DFT results

When the initial uptake of pentakis(dimethylamido)tantalum with no inhibitor on clean TiN(100) versus amorphous SiO2 with a surface OH density of 4.1 per nm² (precursor at 10 Pa) is calculated with transition-state theory on r²SCAN+rVV10 (no better than guessing on published processes) (remark: this method missed its lab check on sticking probabilities; first steps on ideal surfaces, not a film's selectivity; one patch of a glass that a learned potential made; the limits are for a further step that takes 1 s or no time; the slab has a lower form; this approach missed its lab check on selectivity), the lower limit of log10 of the uptake rate on TiN(100) over that on SiO2 (150 °C) is -2.1, the lower limit of log10 of the uptake rate on TiN(100) over that on SiO2 (250 °C) is -5.8, the lower limit of log10 of the uptake rate on TiN(100) over that on SiO2 (350 °C) is -8.4, the upper limit of log10 of the uptake rate on TiN(100) over that on SiO2 (150 °C) is 0.0, the upper limit of log10 of the uptake rate on TiN(100) over that on SiO2 (250 °C) is -0.3 and the upper limit of log10 of the uptake rate on TiN(100) over that on SiO2 (350 °C) is -1.5.